## KLuSiS4 (space group P21)
r²SCAN results
m_e*: 1.30 m₀

## La₂AlCrO₆ (space group C2/m, no. 12)
r2SCAN+U results
m_e*: 0.93 m₀

## C₁₆H₁₅FN₂Pd (space group C2/c, no. 15)
r2SCAN+rVV10 results
m_e*: 10.00 m₀

## AcFe₂PaO₈ (space group I4̄m2, no. 119)
r2SCAN+U results
m_e*: 2.30 m₀

## Na₂PbPuS₄ (space group P2/m, no. 10)
r²SCAN results
m_e*: 5.30 m₀

## C₈H₁₆CoO₁₂ (space group P1̄, no. 2)
r2SCAN+U+rVV10 results
m_e*: 3.90 m₀

## Hg₂SO₄ (space group P2/c, no. 13)
r2SCAN+rVV10 results
m_e*: 0.40 m₀

## LiMn₂O₂(PO₄)₂ (space group P1, no. 1)
r2SCAN+U results
m_e*: 4.60 m₀

## cation-ordered orthorhombic ZnTiN₂
r²SCAN results
m_e*: 1.10 m₀

## CaMnI₄ (space group C2/m, no. 12)
r2SCAN+U+rVV10 results
m_e*: 1.30 m₀

## KNiP₃O₉ (space group R3, no. 146)
r2SCAN+U results
m_e*: 24.00 m₀

## AgSi₂BO₆ (space group C2/c, no. 15)
r²SCAN results
m_e*: 0.62 m₀